crystal  symmetry  system  theory  remark  result
gaseous PdCp(NH2)  -  name: amido(cyclopentadienyl)palladium  binary-encounter-Bethe (BEB) theory on G0W0 levels//ωB97X-D3(BJ)  not checked against measurements  total electron-impact ionization cross section at 8 eV 0.0893 Å²; total electron-impact ionization cross section at 10 eV 0.944 Å²; total electron-impact ionization cross section at 12 eV 2.39 Å²; total electron-impact ionization cross section at 15 eV 4.97 Å²; total electron-impact ionization cross section at 20 eV 9.56 Å²; total electron-impact ionization cross section at 30 eV 16.0 Å²
amorphous In-Zn oxide (In:Zn = 1:2)  -  In atom (bonded to 6 O; to 5 O without the defect; 3.42 Å from the defect) at an O vacancy (charge +2; the missing O was bonded to 1 In and 3 Zn; nearest metals Zn at 2.3 Å, In at 2.4 Å, Zn at 2.8 Å, Zn at 2.9 Å and Zn at 3.0 Å)  r2SCAN  such values missed their lab check, which had only other elements; a learned potential made the glass; the sign means little, as η is near 1  quadrupole coupling C_Q of ¹¹⁵In -281 MHz; field-gradient asymmetry η 0.90
Mo(CH2CHCH2)Cp(CO)2 adsorbed on Mo(321) precovered with 1.8 CH2CHCH2 per nm²  -  1.67 nm² cell  rev-vdW-DF2  the layer rearranges into a higher form than its reference, and a lower one may exist; an adsorbate's ring lies on the surface, and has nearly left its metal; the search may have missed a lower arrangement of the layer  longest C-C bond length within the adsorbate 1.46 Å; longest C-O bond length within the adsorbate 1.32 Å
oxygen vacancy with 2 incorporated hydrogen atoms near the interface of amorphous HfO₂ on amorphous SiO₂  -  5.5 Å deep in a-SiO₂, measured from interface 1  HISS  one site in one model; a metastable level in HSE06; the passivant doesn't stay bonded at the defect; its depth differs with its charge; the same calculation in HSE06 missed its lab check  transition level above valence band of amorphous HfO2 (+4/+3) 2.80 eV; transition level above valence band of amorphous HfO2 (+2/+1) 5.59 eV
amorphous In-Ga-Zn oxide (In:Ga:Zn = 5:1:3)  -  O atom (bonded to 2 In, 1 Ga and 1 Zn; 3.07 Å from the defect) at an O vacancy with one H 2.5 Å away (charge -1; as H on metal; the missing O was bonded to 2 In, 1 Ga and 1 Zn; the metals nearest to the vacant site are In at 1.8 Å, In at 1.9 Å, In at 2.7 Å, In at 3.3 Å and Ga at 3.6 Å)  r2SCAN  not checked against measurements; a learned potential made the glass; it may ionize in a larger cell; metals trap two of the electrons, and in HSE06 such forms are almost never as stable as charge +1; without the cell's charged background, about 0.2 eV higher per unit of positive charge; with the core hole its sign may differ  initial-state O 1s binding-energy shift (relative to its element's mean in the defect-free film) -0.05 eV; initial-state O 1s binding-energy shift (relative to the same atom without the defect) -0.07 eV
indium zinc oxide (amorphous, 2 In per 1 Zn)  -  In atom (with a share of the trapped electrons; neighbours O at 2.13, 2.17, 2.19 and 2.33 Å; nearest metal In at 2.98 Å; 3.35 Å from the defect) at interstitial H (charge -1; as a hydroxyl; nearest metals In at 2.4 Å, In at 2.5 Å, Zn at 2.6 Å, In at 2.7 Å and In at 2.8 Å)  HSE06 ΔSCF on r2SCAN geometries  not checked against measurements; a learned potential made the glass; it may ionize in a larger cell; metals trap two of the electrons, and in HSE06 such forms are almost never as stable as charge +1; includes a lasting rearrangement of the glass; without the cell's charged background, about 0.2 eV higher per unit of positive charge  core-level In 3d binding-energy shift (relative to its element's mean in the defect-free film) -0.29 eV
amorphous multicomponent oxide with In, Ga and Zn cations in a mole ratio of 10:1:1  -  Zn atom (bonded to 4 O and 1 H; to 4 O without the defect; 2.19 Å from the defect) at interstitial H (charge -1; as H on metal; nearest metals In at 1.7 Å, Zn at 2.2 Å, Ga at 3.0 Å, In at 3.1 Å and In at 3.5 Å)  LAK on r2SCAN geometries  such values missed their lab check; a learned potential made the glass; usually not the lowest form at this charge; includes a lasting rearrangement of the glass  quadrupole coupling C_Q of ⁶⁷Zn -17.0 MHz
Ti  No. 194  freestanding 2.9 nm (10-11) film, 26-atomic-layer slab, Ti termination on both sides, each cut 0.37 Å above the adjacent layer, 300 K, current ∥ [11-2-3]  r2SCAN  not checked against measurements; magnetic here, unlike the bulk, perhaps spuriously; functionals differ widely on its moments  ballistic conductance per width 16.1 G₀/nm; ballistic conductance per cross-sectional area 0.430 ×10¹⁵ S/m²; ratio to the bulk's ballistic conductance per area 0.643; ratio to the bulk's conductivity (at the same constant relaxation time) 0.492; share of the ballistic conductance in the majority spin channel 47 %
AlTi₂C  No. 194  F bound to the C vacancy, F uptake from HF with H₂ evolution, at a site bordered by 6 Ti, counting the cost of creating the vacancy by moving one C to its elemental phase  RPBE on rescaled r2SCAN geometries  not checked against measurements  solution energy (without zero-point energy) 1.95 eV; solution energy (with zero-point energy from r2SCAN) 1.90 eV
gaseous c-C4H3F5  -  name: 1,1,2,2,3-pentafluorocyclobutane  G0W0@ωB97X-D3(BJ)//ωB97X-D3(BJ)  not checked against measurements  binding energy of occupied level 20 (counted from the highest, with levels of like energy grouped) 38.3 eV; binding energy of occupied level 21 (counted from the highest, with levels of like energy grouped) 39.9 eV
gallium zinc oxide (amorphous, 1 Ga per 1 Zn)  -  Zn atom (bonded to 4 O; 2.87 Å from the defect) at interstitial H (charge -1; as a hydroxyl; nearest metals Zn at 2.3 Å, Zn at 2.5 Å, Zn at 2.6 Å, Zn at 2.6 Å and Ga at 2.8 Å)  HSE06 on r2SCAN geometries  such values missed their lab check; a learned potential made the glass; metals trap two of the electrons  quadrupole coupling C_Q of ⁶⁷Zn 10.3 MHz
gas-phase adduct of Rh(OH)Cl₂ with H₂O preceding protonolysis to Rh(OH)₂Cl and HCl  -  spin singlet  r2SCAN-D4//ωB97X-D3(BJ)  not checked against measurements; a ground state's spin is unsure  enthalpy at 298 K relative to the separated reactants -86.7 kJ/mol
amorphous GeO2  -  one NH3 molecule, at one cell's bottleneck, in a ring of 9 Ge and 9 O atoms, centred 2.01 Å from the nearest atom of the undisturbed glass, closest contact H to O 2.07 Å  r2SCAN on r2SCAN+rVV10 geometries  not checked against measurements; a learned potential made the glass; a lower path may be missing  barrier to permeation (highest point of the easiest path through the glass, relative to the free gas) 0.34 eV; barrier to diffusion (highest point of the easiest path through the glass, relative to the lowest site) 1.99 eV
aqueous conversion of [TiCl(OH)3(H2O)2]⁻ (distorted octahedral, doublet) to [TiCl(OH)3]⁻ (tetrahedral, doublet)  -  balanced with H2O(l)  r2SCAN-D4/SMD//B3LYP-D4 with no outer waters  not checked against measurements  standard Gibbs energy change at 25 °C 1.8 kJ/mol
SiHCl2 adsorbed on Si-terminated TaSi2(10-12) precovered with 11.8 Si per nm²  -  1.53 nm² cell  rev-vdW-DF2  -  net Bader charge on the adsorbate -0.13 e; work function change on adsorption -0.02 eV; highest harmonic wavenumber of the adsorbate 2165 cm-1
N substituting for O near the SiO₂/GaN interfaces on both polar faces  -  SiO₂/GaN interface #2 (N-polar, (000-1)), 1.2 Å on the amorphous SiO₂ side, bonded to 2 Si  HISS  one site in one model; a metastable level in HSE06; includes a wider rearrangement of the stack; not converged with the cell's size; the same calculation in HSE06 missed its lab check  transition level above valence band of GaN (+1/0) 2.88 eV
α-quartz SiO2  P3221  Al on Si's site next to a vacancy of O, net spin 0 μB at charge +1 and 1 μB at charge 0, in a metastable form at charge +1  HISS + one-dimensional multiphonon theory with HSE06 coupling  it has rearranged away from the named sites; one charge is never the lowest (negative U); the carrier changes its orbital on the way; one vibration describes it poorly; depends on where the coupling is taken; such values missed their lab check badly, and real capture can be far faster  direct multiphonon capture cross-section at 300 K (hole capture at charge 0) 2.2e-18 cm²
near-interface N_O in an a-HfO₂/a-InGaZn₄O₇ stack  -  at a depth of 2.8 Å in amorphous HfO₂ from interface 2, with 3 Hf and 1 Zn nearest neighbors  HISS  one site in one model; a metastable level in HSE06; includes a wider rearrangement of the stack; not converged with the cell's size; the same calculation in HSE06 missed its lab check  transition level above valence band of amorphous InGaZn4O7 (+5/+4) 2.24 eV; transition level above valence band of amorphous InGaZn4O7 (+4/+3) 2.87 eV; transition level above valence band of amorphous InGaZn4O7 (+1/0) 2.97 eV
amorphous InGaZnO4 (cooled at 3 K/ps)  -  24 Zn atoms, defect-free, quenched sample 6  r2SCAN  such values missed their lab check; a learned potential made the glass  mean size of the quadrupole coupling C_Q of ⁶⁷Zn (over all) 21.0 MHz; mean size of the quadrupole coupling C_Q of ⁶⁷Zn (over the 16 bonded to 4 O) 21.0 MHz; mean size of the quadrupole coupling C_Q of ⁶⁷Zn (over the 7 bonded to 5 O) 16.3 MHz
F-terminated monoclinic HfO₂(001) (7.6 bridging F/nm²)  -  C atom (bonded to 2 H and 2 C; one of 2 alike) of intact adsorbed Ru(EtCp)2, θ = 0.95 nm⁻²  r2SCAN ΔSCF on r2SCAN+rVV10 geometries  its lab check passed, but had no case like this; one of several forms of this termination; the surface is metastable, as it has a lower form  core-level C 1s binding energy (from the vacuum level of the adsorbate-free surface, calibrated to one measured line) 290.32 eV
interstitial H in the near-interface region of the HfO₂/GaN(0001) system  -  a-HfO₂/GaN(000-1) (N face) interface 2, 4.6 Å into the a-HfO₂, 1 O bonded at q = +1, 3 Hf bonded at q = -1  HSE06  one site in one model; the H stays a proton, with its electrons on the stack's own atoms; not converged with the cell's size; this method missed its lab check  effective correlation energy U (charge 0) -1.92 eV
amorphous In-Ga-Zn oxide (In:Ga:Zn = 2:3:1)  -  O atom (bonded to 1 Ga and 2 Zn; 3.96 Å from the defect) at an O vacancy (charge +2; the missing O was bonded to 1 In and 2 Ga; nearest metals Ga at 2.0 Å, In at 2.0 Å, Ga at 3.0 Å, Ga at 3.1 Å and Ga at 3.5 Å)  HSE06 on r2SCAN geometries  such values missed their lab check; a learned potential made the glass  quadrupole coupling C_Q of ¹⁷O 4.75 MHz
Hf(NH₂)(HF)F₂ on Hf/N-terminated HfN(100)  -  -  rev-vdW-DF2  this method missed its lab check; some starts fell apart, so it may be short-lived  formation energy (against Hf(s), HF(g), NH3(g) and H2(g)) -6.21 eV
HfO₂:(Y,H) in the polar Pca2₁ phase, 3.12% cation-site Y and 1.56% anion-site H  -  at zero stress, single quasirandom Hf₃₁YO₆₃H supercell without domain walls, tensor axes: 1 long axis, 3 along P (P = 0 in fluorite)  PBEsol  not checked against measurements  piezoelectric constant e33 -1.31 C/m²; piezoelectric constant e31 -1.46 C/m²; piezoelectric constant e32 -1.37 C/m²; piezoelectric constant e15 -0.21 C/m²; piezoelectric constant e24 0.66 C/m²
the aqueous conversion of [Co(C2H2N3)(C2H3N3)(H2O)4]⁺ (octahedral, quartet, ligand bound by 2 ring N, protonated at ring N) to [Co(C2H3N3)2(OH)(H2O)]⁺ (tetrahedral, quartet, ligand bound by 2 ring N, protonated at ring N ×2)  -  balanced by liquid water; ligand, in any protonation state: 1,2,4-triazole  LC-ωPBE-D3(BJ)/SMD//B3LYP-D4 with no outer waters  not checked against measurements  standard Gibbs energy change at 25 °C 1.0 kJ/mol
ZrHfO₄  No. 7  Ga–vacancy complex (Ga_Hf–v_O), polar orthorhombic polymorph, (001) planes occupied alternately by hafnium and zirconium, defect of net charge -3 at the oxygen position 2.04 to 2.14 Å from 2 Hf and 2.17 Å from 1 Zr  r2SCAN  such values missed their lab check  initial-state O 1s binding-energy shift from the perfect crystal (mean over 2 atoms 3.2 Å from the defect's centre, the 2nd highest in value of 3 sorts there) -0.33 eV; initial-state O 1s binding-energy shift from the perfect crystal (one atom 3.2 Å from the defect's centre, the highest in value of 3 sorts there) -0.27 eV; initial-state O 1s binding-energy shift from the perfect crystal (one atom 3.3 Å from the defect's centre) -0.09 eV; initial-state O 1s binding-energy shift from the perfect crystal (one atom 3.4 Å from the defect's centre) -0.99 eV; initial-state O 1s binding-energy shift from the perfect crystal (one atom 3.6 Å from the defect's centre) -0.29 eV
4H-SiC  -  Mg–Ti complex (Mg_Si–Ti_Si), hk configuration on Si sites, total magnetic moment 3 μ_B for q = +1 and 2 μ_B for q = 0  r2SCAN  the spin is unsure; the pair isn't bound at some charges; one charge would lose its carrier to a band; such energies were too low in their lab check  vertical emission energy if radiative (electron capture at charge +1) 2.49 eV; vertical photoionization energy (hole release from charge +1) 0.12 eV
indium gallium oxide (amorphous, 2 In per 1 Ga)  -  O atom (bonded to 2 In and 1 Ga; 2.66 Å from the defect) at an O vacancy holding one H (charge -1; as H on metal; the missing O was bonded to 2 In and 1 Ga; nearest metals Ga at 1.8 Å, In at 2.0 Å, In at 2.4 Å, In at 3.4 Å and In at 3.5 Å)  LAK on r2SCAN geometries  such values missed their lab check; a learned potential made the glass; it may ionize in a larger cell; metals trap two of the electrons, and in HSE06 such forms are almost never as stable as charge +1; includes a lasting rearrangement of the glass  quadrupole coupling C_Q of ¹⁷O 3.58 MHz
Si-rich a-SiN:H with 13 at.% H (Si₅₂N₅₆H₁₆ model)  -  reaction Si-N + HCl → Si-Cl + H-N of one molecule with one Si-N bond, at one 1.76 Å bond picked for a low product, with the attacked Si bonded to 1 H, 2 N and 1 Si, and the leaving N to 3 Si at angles of 119° and 125° to the bond, at the transition state  r2SCAN+rVV10  the glass is a bond-switching model; the highest of 2 saddles; leaves out any barrier to the bond's final parting; a higher saddle may lie on the way  Bader charge of the attacked Si 2.42 e; Bader charge of the leaving N -2.02 e; Bader charge of the molecule's Cl -0.75 e; Bader charge of the transferred H 0.47 e
gallium zinc oxide (amorphous, 1 Ga per 2 Zn)  -  Zn atom (bonded to 4 O; 3.54 Å from the defect) at interstitial H (charge -1; as H on metal; nearest metals Zn at 1.6 Å, Zn at 1.6 Å, Ga at 3.0 Å, Zn at 3.5 Å and Zn at 3.6 Å)  LAK on r2SCAN geometries  such values missed their lab check; a learned potential made the glass; usually not the lowest form at this charge; includes a lasting rearrangement of the glass; the sign means little, as η is near 1  quadrupole coupling C_Q of ⁶⁷Zn -16.9 MHz
amorphous Si₄₀O₇₀ cell representing SiOₓ at x = 1.75  -  reaction Si-Si + HCl → Si-Cl + H-Si of one molecule with one Si-Si bond, at the TS, representative 2.34 Å Si–Si bond, attacked Si with 3 O + 1 Si neighbours, leaving Si with 3 O + 1 Si neighbours at 102°, 115°, 120° to the bond  r2SCAN+rVV10  the glass is a bond-switching model; other bonds change too; the highest of 2 saddles  Bader charge of the attacked Si 3.08 e; Bader charge of the leaving Si 3.04 e; Bader charge of the molecule's Cl -0.60 e; Bader charge of the transferred H -0.68 e
PtYGe₂  No. 71  r²SCAN geometry, a < b < c setting  PBEsol  -  product ρλ of resistivity and mean free path (constant mean free path, along a) 18.4 ×10⁻¹⁶ Ω m²; product ρλ of resistivity and mean free path (constant mean free path, along b) 39.9 ×10⁻¹⁶ Ω m²; product ρλ of resistivity and mean free path (constant mean free path, along c) 22.2 ×10⁻¹⁶ Ω m²; product ρλ of resistivity and mean free path (constant mean free path, from the conductivity's mean over directions) 24.1 ×10⁻¹⁶ Ω m²